When an O atom (bonded to 1 In and 3 Ga at 1.93 to 2.19 Å) in amorphous multicomponent oxide with In, Ga and Zn cations in a mole ratio of 1:4:1 (defect-free, quenched sample 5) is calculated with DFT-r2SCAN (remark: such values missed their lab check; a learned potential made the glass), the C_Q(¹⁷O) is 1.53 MHz and the electric field gradient asymmetry parameter is 0.50.

When an O atom (bonded to 2 Ga and 2 Zn at 1.86 to 2.10 Å) in amorphous Ga-Zn oxide (Ga:Zn = 1:1) (defect-free, quenched sample 7) is calculated with HSE06 on r2SCAN geometries (remark: such values missed their lab check; a learned potential made the glass; the sign means little, as η is near 1), the C_Q(¹⁷O) is -2.34 MHz.

When an O atom (bonded to 2 In, 1 Ga and 1 Zn; 3.19 Å from the defect) at an O vacancy (charge 0; the missing O was bonded to 1 In, 2 Ga and 1 Zn; nearest metals Ga at 1.8 Å, In at 1.8 Å, Zn at 2.5 Å, Ga at 2.5 Å and Ga at 3.5 Å) in amorphous multicomponent oxide with In, Ga and Zn cations in a mole ratio of 3:2:1 is calculated with LAK on r2SCAN geometries (remark: such values missed their lab check; a learned potential made the glass), the C_Q(¹⁷O) is 2.39 MHz.

We ran HSE06 on r2SCAN geometries on an O atom (bonded to 1 In and 2 Ga; 3.19 Å from the defect) at interstitial H (charge -1; as a hydroxyl; nearest metals Ga at 2.6 Å, Ga at 2.7 Å, In at 2.9 Å, Ga at 3.0 Å and Ga at 3.4 Å) in amorphous InGaZnO4 (remark: such values missed their lab check; a learned potential made the glass; metals trap two of the electrons, and in HSE06 such forms are almost never as stable as charge +1; includes a lasting rearrangement of the glass) and found that its C_Q(¹⁷O) is 4.57 MHz.

We ran LAK on r2SCAN geometries on an O atom (bonded to 1 In, 1 Ga and 1 Zn; 2.88 Å from the defect) at an O vacancy holding one H (charge -1; as H on metal; the missing O was bonded to 1 In, 2 Ga and 1 Zn; nearest metals Ga at 1.6 Å, Ga at 1.8 Å, Zn at 2.5 Å, In at 2.8 Å and Ga at 3.3 Å) in amorphous multicomponent oxide with In, Ga and Zn cations in a mole ratio of 2:3:1 (remark: such values missed their lab check; a learned potential made the glass; metals trap two of the electrons, and in HSE06 such forms are almost never as stable as charge +1) and found that its C_Q(¹⁷O) is -4.90 MHz.

When an O atom (bonded to 1 In and 3 Zn; 1.62 Å from the defect) at interstitial H (charge -1; as a hydroxyl; nearest metals Zn at 2.2 Å, Zn at 2.4 Å, Zn at 2.5 Å, Zn at 2.5 Å and Zn at 2.6 Å) in amorphous indium zinc oxide with an atomic In:Zn ratio of 1:2 is calculated with DFT-r2SCAN (remark: such values missed their lab check; a learned potential made the glass; it may ionize in a larger cell; metals trap two of the electrons, and in HSE06 such forms are almost never as stable as charge +1; includes a lasting rearrangement of the glass), the C_Q(¹⁷O) is -2.57 MHz and the electric field gradient asymmetry parameter is 0.34.

We ran DFT-r2SCAN on an O atom (bonded to 1 In and 3 Zn; 3.62 Å from the defect) at an O vacancy holding one H (charge -1; as H on metal; the missing O was bonded to 3 In and 1 Zn; nearest metals Zn at 1.8 Å, In at 1.9 Å, Zn at 2.0 Å, In at 2.8 Å and In at 3.7 Å) in amorphous indium zinc oxide with an atomic In:Zn ratio of 1:3 (remark: such values missed their lab check; a learned potential made the glass; it may ionize in a larger cell; metals trap two of the electrons, and in HSE06 such forms are almost never as stable as charge +1; includes a lasting rearrangement of the glass) and found that its C_Q(¹⁷O) is 1.85 MHz and its electric field gradient asymmetry parameter is 0.58.

When an O atom (bonded to 2 In and 1 Ga; 2.98 Å from the defect) at an O vacancy holding one H (charge -1; as H on metal; the missing O was bonded to 2 In and 1 Ga; nearest metals Ga at 1.8 Å, In at 2.0 Å, In at 2.4 Å, In at 3.4 Å and In at 3.5 Å) in amorphous indium gallium oxide with an atomic In:Ga ratio of 2:1 is calculated with DFT-r2SCAN (remark: such values missed their lab check; a learned potential made the glass; it may ionize in a larger cell; metals trap two of the electrons, and in HSE06 such forms are almost never as stable as charge +1; includes a lasting rearrangement of the glass), the C_Q(¹⁷O) is 3.87 MHz and the electric field gradient asymmetry parameter is 0.40.

When an O atom (bonded to 3 In and 1 Ga at 1.91 to 2.21 Å) in amorphous In-Ga oxide (In:Ga = 1:2) (defect-free, quenched sample 5) is calculated with DFT-r2SCAN (remark: such values missed their lab check; a learned potential made the glass), the C_Q(¹⁷O) is 1.40 MHz and the electric field gradient asymmetry parameter is 0.79.

When an O atom (bonded to 2 In and 1 Zn; 2.87 Å from the defect) at interstitial H (charge -1; as H on metal; nearest metals Zn at 1.7 Å, In at 2.0 Å, Zn at 2.5 Å, Zn at 3.2 Å and In at 3.3 Å) in amorphous indium zinc oxide with an atomic In:Zn ratio of 5:1 is calculated with DFT-r2SCAN (remark: such values missed their lab check; a learned potential made the glass; usually not the lowest form at this charge), the C_Q(¹⁷O) is 4.09 MHz and the electric field gradient asymmetry parameter is 0.44.

We ran LAK on r2SCAN geometries on an O atom (bonded to 4 Zn; 3.32 Å from the defect) at an O vacancy (charge +2; the missing O was bonded to 1 Ga and 3 Zn; nearest metals Zn at 1.8 Å, Zn at 2.1 Å, Zn at 2.3 Å, Ga at 2.5 Å and Zn at 3.2 Å) in amorphous gallium zinc oxide with an atomic Ga:Zn ratio of 1:5 (remark: such values missed their lab check; a learned potential made the glass) and found that its C_Q(¹⁷O) is -1.52 MHz.

When an O atom (bonded to 1 Ga and 3 Zn at 1.89 to 2.33 Å) in amorphous Ga-Zn oxide (Ga:Zn = 2:1) (defect-free, quenched sample 7) is calculated with HSE06 on r2SCAN geometries (remark: such values missed their lab check; a learned potential made the glass), the C_Q(¹⁷O) is 3.79 MHz.